Simulation summary

PBEsol predicts that the boron-vacancy pair (B<sub>i</sub>–V<sub>Mo</sub>) in MoSi<sub>2</sub> (I4/mmm, No. 139) (in a hole beside the vacant site) (remark: not checked against measurements) has a formation energy relative to that of off-center B on Mo's site of -0.55 eV, a formation energy relative to that of B's most stable site (extreme Mo-rich limit, where a native defect costs no energy) of 7.42 eV, a formation energy relative to that of B's most stable site (extreme Si-rich limit, where a native defect costs no energy) of 0.00 eV and a formation energy relative to that of B's most stable site (chemical potentials midway between their two extremes) of 3.10 eV. transition-state theory with Eckart tunneling on r2SCAN-D4//ωB97X-D3(BJ) predicts that the gas-phase ligand exchange TiCpCl3 + AlH3 → TiHCl3 + AlH2Cp (remark: not checked against measurements; in ωB97M-V at 300 °C it's limited by the products' separation, so only an upper bound; one step's saddle wasn't found in DFT) has a log10 of the rate constant in cm³ molecule⁻¹ s⁻¹ (100 °C, high-pressure limit) of -23.1, a log10 of the rate constant in cm³ molecule⁻¹ s⁻¹ (200 °C, high-pressure limit) of -19.9, a log10 of the rate constant in cm³ molecule⁻¹ s⁻¹ (300 °C, high-pressure limit) of -17.8 and a log10 of the rate constant in cm³ molecule⁻¹ s⁻¹ (400 °C, high-pressure limit) of -16.7. r2SCAN molecular dynamics gives one impact of a neutral 50 eV Ar atom on rearranged form of bare β-Si3N4(0001) (incident at 55° from the normal, on a line that passes 0.82 Å from N 0.5 Å below the top and 1.53 Å from Si 1.9 Å below the top, slab at 0 K) (remark: not checked against measurements; one trajectory, not a mean) a kinetic energy of the reflected Ar of 4.29 eV, a share of its energy that the reflected Ar keeps of 8.6 %, an exit angle of the reflected Ar (from the normal) of 15 degrees and a scattering angle of the reflected Ar (from its incident direction) of 114 degrees. ωB97X-D3(BJ) predicts that gaseous Ru(acac)2(cod) (name: bis(acetylacetonato)(1,5-cyclooctadiene)ruthenium) has a Hirshfeld charge on the Ru atom of 0.49 e, a Hirshfeld charge on each acetylacetonato ligand of -0.22 e and a Hirshfeld charge on the 1,5-cyclooctadiene ligand of -0.07 e.